Calculations on the reaction SiI* + H* → HI* + Si* on Si-terminated tetragonal MoSi2(112) precovered with 7.3 Si per nm² (1.24 nm² cell) with rev-vdW-DF2 (remark: this method missed its lab check on clean surfaces' barriers; the surface itself rearranges; the layer rearranges into a lower form than its reference; an adsorbed state may be short-lived; the search may have missed a lower arrangement of the layer; only an estimate, as no saddle converged) yield an activation energy relative to the separately adsorbed reactants of 2.28 eV. Calculations on the reaction CH3C(O)2CHC(CH3)O* + O* → CH3C(O)2CHC(CH2)O* + OH* on Ru(10-11) with RPBE//rev-vdW-DF2 (remark: the barrier may be too low, as DFT didn't follow the whole path) yield an activation energy relative to the separately adsorbed reactants of 1.32 eV. Calculations on the reaction Me-amd* + H2O* → HMe-amd* + OH* on Cu(111) (HMe-amd: N,N'-dimethylacetamidine, Me-amd: N,N'-dimethylacetamidinate) with rev-vdW-DF2 (remark: this method missed its lab check) yield an activation energy relative to the separately adsorbed reactants of 0.11 eV. Calculations on the reaction MoH2(EtCp)2* + O* → MoH2(cyclo[C(CH2CH2)CHCHCHCH])(EtCp)* + OH* on Mo(110) with RPBE//rev-vdW-DF2 yield an activation energy relative to the separately adsorbed reactants of 2.55 eV. With optB88-vdW//rev-vdW-DF2, we obtain for H2* + Br* → HBr* + H* on the mixed nitrogen–titanium-terminated (100) surface of TiN (remark: the same calculation in rev-vdW-DF2 missed its lab check; freeing the products takes more than this barrier; a reactant or product has no intact minimum) an activation energy relative to the separately adsorbed reactants of 1.90 eV. With r²SCAN+rVV10//rev-vdW-DF2, we obtain for the reaction Ti(N(CH3)2)2Cl* + AlH(CH3)2Cl* → Ti(N(CH3)2)2(CH3)Cl* + AlH(CH3)Cl* on Al-terminated γ-TiAl(110) (remark: the same calculation in rev-vdW-DF2 missed its lab check; a bond is so stretched that an adsorbate may be little more than its pieces; a lower path, on which other bonds change too, may exist; the barrier may be far too high, as the path may not begin at the reactant's lowest pose; the slab's lower magnetic state isn't used) an activation energy relative to the separately adsorbed reactants of 1.68 eV. Calculations on the reaction Rh(C2H4)2(acac)* + H* → Rh(C2H4)2* + Hacac* on Rh(211) (Hacac: acetylacetone (enol), acac: acetylacetonate) with rev-vdW-DF2 (remark: this method missed its lab check; only an estimate, as no saddle converged) yield an activation energy relative to the separately adsorbed reactants of 1.32 eV. With r²SCAN+rVV10//rev-vdW-DF2, we obtain for the elementary step Al(CH3)3* + RhCl(PF3)2* → Al(CH3)3Cl* + Rh(PF3)2* on Al/Rh-terminated RhAl(110) (remark: the same calculation in rev-vdW-DF2 missed its lab check; only an estimate, as no saddle converged) an activation energy relative to the separately adsorbed reactants of 0.03 eV. Calculations on cyclo[C(CHCH2)CHCHCHCH]_ad + O_ad → cyclo[C(CHCH)CHCHCHCH]_ad + OH_ad on the (0001) surface of Co with r²SCAN+rVV10//rev-vdW-DF2 (remark: the same calculation in rev-vdW-DF2 missed its lab check) yield an activation energy relative to the separately adsorbed reactants of 0.85 eV. With rev-vdW-DF2, we obtain for the W(110) surface reaction step Al(CH3)2(s) + WCl5(s) → Al(CH3)2Cl(s) + WCl4(s), with (s) denoting an adsorbed surface species (remark: this method missed its lab check; close to its periodic image, so may depend on the cell's size; only an estimate, as no saddle converged; further bonds break past the saddle) an activation energy relative to the separately adsorbed reactants of 0.13 eV. Calculations on the reaction TiBr4* + Si* → TiBr3* + SiBr* on Si-terminated C54-TiSi2(111) precovered with 8.8 Si per nm² (1.36 nm² cell) with optB88-vdW//rev-vdW-DF2 (remark: the same calculation in rev-vdW-DF2 missed its lab check on clean surfaces' barriers) yield an activation energy relative to the separately adsorbed reactants of 0.69 eV and a transition-state energy relative to that on the clean surface, both referenced to the gas phase of 0.90 eV. Calculations on the reaction Co(tmeda)Cl2* + Si* → Co(tmeda)Cl* + SiCl* on Co/Si-terminated CoSi(100) precovered with 14.1 Si per nm² (1.56 nm² cell, tmeda: tetramethylethylenediamine) with rev-vdW-DF2 (remark: this method missed its lab check on clean surfaces' barriers; the surface itself rearranges; an adsorbed state may be short-lived) yield an activation energy relative to the separately adsorbed reactants of 0.63 eV. With rev-vdW-DF2, we obtain for Pt(CH3)2(CO)2* + H* → Pt(CH3)(CO)2* + CH4* on the Si-terminated PtSi(011) surface (b < a < c) (remark: this method missed its lab check) an activation energy relative to the separately adsorbed reactants of 1.11 eV. Calculations on Br* + SiH4* → HBr* + SiH3* on Si-terminated NbSi2(10-12) with r²SCAN+rVV10//rev-vdW-DF2 (remark: the same calculation in rev-vdW-DF2 missed its lab check; the surface itself rearranges; a lower path, on which other bonds change too, may exist; only an estimate, as no saddle converged) yield an activation energy relative to the separately adsorbed reactants of 1.86 eV. With optB88-vdW//rev-vdW-DF2, we obtain for the reaction Cu(acac)* + H* → Cu* + Hacac* on Al-terminated θ-CuAl2(001) (Hacac: acetylacetone (enol), acac: acetylacetonate) (remark: the same calculation in rev-vdW-DF2 missed its lab check; the surface itself rearranges) an activation energy relative to the separately adsorbed reactants of 1.52 eV. Calculations on the reaction Ta(CH3)2NCl2* + H* → Ta(CH3)NCl2* + CH4* on N-terminated ε-TaN(10-11) with rev-vdW-DF2 (remark: this method missed its lab check; a lower path, on which other bonds change too, may exist; a much lower path may exist) yield an activation energy relative to the separately adsorbed reactants of 1.79 eV. Calculations on NH3* + I* → NH2* + HI* on the Si-terminated IrSi(011) surface (b < a < c) with r²SCAN+rVV10//rev-vdW-DF2 (remark: the same calculation in rev-vdW-DF2 missed its lab check) yield an activation energy relative to the separately adsorbed reactants of 1.71 eV. Calculations on the H2O* + Cl* → HCl* + OH* step on the (110) surface of NiAl with mixed Al/Ni termination with optB88-vdW//rev-vdW-DF2 (remark: the same calculation in rev-vdW-DF2 missed its lab check; a lower minimum lies just before the saddle) yield an activation energy relative to the separately adsorbed reactants of 0.72 eV. With rev-vdW-DF2, we obtain for the elementary step H* + Ti(CH3CH(CH2)CH3)Br3* → CH3CH(CH3)CH3* + TiBr3* on Al3Ti(110) (Al termination) (remark: this method missed its lab check) an activation energy relative to the separately adsorbed reactants of 0.82 eV. Calculations on the elementary step Al(C2H5)2* + ScI3* → Al(C2H5)2I* + ScI2* on Al/Sc-terminated Al3Sc(111) with r²SCAN+rVV10//rev-vdW-DF2 (remark: the same calculation in rev-vdW-DF2 missed its lab check; a lower path, on which other bonds change too, may exist) yield an activation energy relative to the separately adsorbed reactants of 1.28 eV. With optB88-vdW//rev-vdW-DF2, we obtain for the reaction Ti(N(CH3)2)2* + H* → Ti(N(CH3)2)* + HN(CH3)2* on Si/Ti-terminated Ti5Si3(0001) (remark: the same calculation in rev-vdW-DF2 missed its lab check; the program warned about an electronic state; the saddle is only one stage's, and another may be higher; DFT didn't follow the whole path) an activation energy relative to the separately adsorbed reactants of 2.15 eV. With RPBE//rev-vdW-DF2, we obtain for the reaction MoO(NH2)Cl4* + H* → MoO(NH2)Cl3* + HCl* on Mo/N-terminated β-Mo2N(001) (remark: a much lower path may exist; only an estimate, as no saddle converged) an activation energy relative to the separately adsorbed reactants of 1.31 eV. Calculations on the reaction H2O* + Cl* → HCl* + OH* on Ru/Si-terminated CsCl-type RuSi(110) with optB88-vdW//rev-vdW-DF2 (remark: the same calculation in rev-vdW-DF2 missed its lab check) yield an activation energy relative to the separately adsorbed reactants of 0.39 eV. Calculations on the reaction TiCpCl3* + SiH3* → TiCpCl2* + SiH3Cl* on Si-terminated TiSi(210) (axes b < c < a) with RPBE//rev-vdW-DF2 yield an activation energy relative to the separately adsorbed reactants of 0.24 eV.